[LAK on r2SCAN geometries] glassy InGaZnO4, In atom (neighbours O at 2.05, 2.05, 2.06, 2.18 and 2.34 Å; nearest metal Ga at 3.10 Å; 2.48 Å from the defect) at an O vacancy holding one H (charge 0; as H on metal; the missing O was bonded to 2 In and 1 Ga; nearest metals Ga at 2.1 Å, Ga at 2.3 Å, In at 2.5 Å, In at 2.7 Å and In at 3.4 Å) (remark: not checked against measurements; a learned potential made the glass; it may ionize in a larger cell; the isotropic part lacks core polarization; this form is never the stable one in HSE06): isotropic ¹¹⁵In hyperfine coupling = 97.0 MHz, principal ¹¹⁵In hyperfine value (smallest in size) = 94.0 MHz, principal ¹¹⁵In hyperfine value (middle in size) = 94.0 MHz, principal ¹¹⁵In hyperfine value (largest in size) = 102 MHz